Calculations on Ca3AgMg2 [P4/mmm, tetragonal] with MACE-MPA-0 (machine-learned potential) yield a formation energy of -0.16 eV/atom. With GGA-PBEsol, we obtain for Na2TlBiI6 [R3, rhombohedral] a formation energy of -0.97 eV/atom. Calculations on Sc2GeSe [P63/mmc, hexagonal] with HSE06 yield a formation energy of -1.40 eV/atom. With r²SCAN, we obtain for LiSrAs [P4/nmm, tetragonal] a formation energy of -1.22 eV/atom. With r²SCAN, we obtain for TlZnInI2Br4 [C2, monoclinic] a formation energy of -1.00 eV/atom. With HSE06, we obtain for Zn2InNO2 [Cmc21, orthorhombic] a formation energy of -0.97 eV/atom. With TPSS, we obtain for Ti3TaNb2Mo3Al3 [Cmm2, orthorhombic] (remark: doubtful: it includes the strain energy of another functional's geometry) a formation energy of -0.29 eV/atom. Calculations on HfZr2 [I4/mmm, tetragonal] with optB86b-vdW yield a formation energy of 0.04 eV/atom. Calculations on Hf2GeN4 [I-42d, tetragonal] with GGA-PBEsol yield a formation energy of -1.09 eV/atom. Calculations on NbMo2CrO6 [R3, rhombohedral] with r²SCAN+rVV10 (remark: doubtful) yield a formation energy of -2.13 eV/atom. Calculations on ordered NaBeP0.5As0.5 [P-6m2, hexagonal] with PET-OMat-S (machine-learned potential) yield a formation energy of -0.43 eV/atom. Calculations on BSi2As [I-42d, tetragonal] with r²SCAN yield a formation energy of -0.09 eV/atom.